Compound  Symmetry  Method  Electron mass (at 14° from [1−10]) [m_e]  Electron mass (at 21° from [11−1]) [m_e]  Electron mass (at 20° from [011]) [m_e]
C16H20N6O8Zn  P-1  r²SCAN+rVV10  1.8  2.8  8.7